DFT results

## tetragonal Li2LaGaO4 (space group I-42m, no. 121)
r2SCAN0 results
theoretical direct gap Eg^dir: 7.27 eV
volumetric mass density: 5.23 g cm⁻³
energy relative to competing phases: 8 meV/atom